First-principles data

orthorhombic MoZn3N4 [#26] was studied in DFT (r2SCAN), where its crystal density equals 5.790 g/cc, its average distance from each atom to its closest neighbor equals 1.880 Å, its a equals 6.599 Å, its b lattice parameter equals 5.647 Å and its lattice constant c equals 5.358 Å.
Within DFT (PBE), MoPdGe [P-62m] is found to have a crystal density of 9.864 g/cc, an average distance from each atom to its closest neighbor of 2.512 Å, an a of 6.385 Å, a lattice constant c of 3.933 Å and an avg. NN distance at the Mo site (11 neighbors) of 2.870 Å.
monoclinic ZrGe2SiO8 [#10] was studied in DFT (PBE), where its crystal density equals 5.289 g/cc, its average distance from each atom to its closest neighbor equals 1.872 Å, its a equals 5.879 Å, its b lattice parameter equals 6.436 Å, its lattice constant c equals 7.144 Å and its cell angle beta (conventional cell) equals 114.3 °.
Within DFT (PBEsol), PbVSe3 [Pm-3m] (remark: not the ground state) is found to have a crystal density of 7.185 g/cc, an average distance from each atom to its closest neighbor of 2.628 Å, an a of 4.855 Å and an avg. NN distance at the Se site (2 neighbors) of 2.427 Å.
Within PBE+D3(BJ), orthorhombic GaCuOSe [#25] (under 2 GPa pressure) is found to have a crystal density of 6.314 g/cc, an average distance from each atom to its closest neighbor of 2.161 Å and an avg. NN distance at the Cu site (8 neighbors) of 2.652 Å.
cubic HgHF [#216] was studied in DFT (PBE), where its crystal density equals 8.759 g/cc, its average distance from each atom to its closest neighbor equals 2.386 Å, its a equals 5.510 Å and its avg. NN distance at the Hg site (8 neighbors) equals 2.386 Å.
Within DFT (PBE), trigonal vanadium hemicarbide (V2C) [#164] is found to have a crystal density of 5.789 g/cc, an average distance from each atom to its closest neighbor of 2.022 Å, an a of 2.888 Å, a lattice constant c of 4.523 Å and an avg. NN distance at the V site (3 neighbors) of 2.022 Å. When it is measured, the density is 5.75 g/cm³ (Mo2C type, x-ray) and a = 2.9, c = 4.587 Å (Mo2C type).
Within DFT (PBE), tetragonal CoIrBi2O6 [#99] is found to have a crystal density of 9.585 g/cc, an average distance from each atom to its closest neighbor of 2.059 Å, an a of 3.906 Å, a lattice constant c of 8.687 Å and an avg. NN distance at the Co site (6 neighbors) of 2.105 Å.
A15 triniobium germanide [#223] (-1% isotropic strain within the (110) plane) was studied in DFT (r2SCAN), where its crystal density equals 8.655 g/cc, its average distance from each atom to its closest neighbor equals 2.620 Å, its shortest Nb–neighbor distance in the first coordination shell equals 2.538 Å, its maximum first-shell Nb–neighbour separation r_max equals 3.189 Å and its strain perpendicular to the (110) plane equals 1.086 %. In the lab, unstrained Nb3Ge (β-W type, Pm-3n) shows a density of 8.47 g/cm³ (X-ray density).
trigonal NiMoP2 [#164] was studied in DFT (PBEsol), where its crystal density equals 6.850 g/cc, its average distance from each atom to its closest neighbor equals 2.312 Å, its a equals 3.310 Å, its lattice constant c equals 5.534 Å and its avg. NN distance at the Mo site (6 neighbors) equals 2.467 Å.
bcc elemental tantalum (+4.5% isotropic strain within the (110) plane) was studied in DFT (r2SCAN), where its crystal density equals 16.02 g/cc, its average distance from each atom to its closest neighbor equals 2.813 Å, its shortest Ta–neighbor distance in the first coordination shell equals 2.813 Å, its maximum first-shell Ta–neighbour separation r_max equals 2.994 Å and its strain perpendicular to the (110) plane equals -5.141 %. In experiments on unstrained Ta (cubic, Im-3m), the density is 16.6 g/cm³.
Within DFT (PBE), NbW7 [Im-3m] is found to have a crystal density of 17.58 g/cc, an average distance from each atom to its closest neighbor of 2.766 Å, an a of 6.388 Å and an avg. NN distance at the W site (8 neighbors) of 2.766 Å.
tetragonal ordered RbCl0.5Br0.5 [#99] was studied in DFT (PBE), where its crystal density equals 3.451 g/cc, its average distance from each atom to its closest neighbor equals 3.536 Å, its a equals 4.098 Å, its lattice constant c equals 24.61 Å and its Rb-site bond distance averaged over the first neighbor shell equals 3.733 Å.
Within DFT (r2SCAN), monoclinic PdVTe2S2 [#10] is found to have a crystal density of 5.917 g/cc, an average distance from each atom to its closest neighbor of 2.453 Å, an a of 5.903 Å, a b lattice parameter of 3.544 Å, a lattice constant c of 6.395 Å and a cell angle beta (conventional cell) of 90.09 °.
Within DFT (PBE), AsTaO4 [Pnna] is found to have a crystal density of 6.418 g/cc, an average distance from each atom to its closest neighbor of 1.868 Å, an a of 5.517 Å, a b lattice parameter of 11.85 Å, a lattice constant c of 5.065 Å and an avg. NN distance at the Ta site (2 neighbors) of 1.894 Å.
Within DFT (PBEsol), rhombohedral Sn2Cr3Mo3 [#155] is found to have a crystal density of 9.554 g/cc, an average distance from each atom to its closest neighbor of 2.514 Å, an a of 6.971 Å, a lattice constant c of 8.442 Å and an avg. NN distance at the Sn site (12 neighbors) of 2.749 Å.
hexagonal InAuO2 [#194] was studied in DFT (PBEsol), where its crystal density equals 9.731 g/cc, its average distance from each atom to its closest neighbor equals 2.072 Å, its a equals 3.314 Å, its lattice constant c equals 12.34 Å and its avg. NN distance at the Au site (2 neighbors) equals 2.035 Å.
tetragonal TiHfPb2O6 [#123] was studied in DFT (PBEsol), where its crystal density equals 9.409 g/cc, its average distance from each atom to its closest neighbor equals 2.137 Å, its a equals 4.035 Å, its lattice constant c equals 7.985 Å and its avg. NN distance at the Ti site (6 neighbors) equals 1.982 Å.
Within DFT (PBEsol), orthorhombic MgCdSSe [#25] is found to have a crystal density of 4.077 g/cc, an average distance from each atom to its closest neighbor of 2.503 Å, an a of 4.161 Å, a b lattice parameter of 4.167 Å, a lattice constant c of 5.820 Å and an avg. NN distance at the Mg site (4 neighbors) of 2.509 Å.
cubic Heusler Mn3Ge was studied in DFT (PBEsol) (remark: doubtful), where its crystal density equals 8.647 g/cc, its average distance from each atom to its closest neighbor equals 2.456 Å, its a equals 5.671 Å and its minimum pair distance r_min around Mn sites equals 2.456 Å.
YSbGa4Al2N8 [I-4m2] was studied in DFT (PBE), where its crystal density equals 5.178 g/cc, its average distance from each atom to its closest neighbor equals 1.991 Å, its a equals 6.706 Å, its lattice constant c equals 9.350 Å and its avg. NN distance at the Sb site (4 neighbors) equals 2.231 Å.
AlB3Sb4 [P-6m2] was studied in PBE+D3(BJ), where its crystal density equals 5.374 g/cc, its average distance from each atom to its closest neighbor equals 2.343 Å, its a equals 3.982 Å, its lattice constant c equals 12.29 Å and its avg. NN distance at the Sb site (3 neighbors) equals 2.343 Å.
Within r2SCAN+rVV10, trigonal Ga2Sn2Te5 [#164] is found to have a crystal density of 6.424 g/cc, an average distance from each atom to its closest neighbor of 2.909 Å, an a of 4.181 Å, a lattice constant c of 17.33 Å and an avg. NN distance at the Sn site (6 neighbors) of 3.074 Å.
Within DFT (PBE), TaTiSi2 [Pmmm] is found to have a crystal density of 7.745 g/cc, an average distance from each atom to its closest neighbor of 2.600 Å, an a of 3.584 Å, a b lattice parameter of 3.768 Å, a lattice constant c of 4.524 Å and an avg. NN distance at the Ta site (12 neighbors) of 2.810 Å.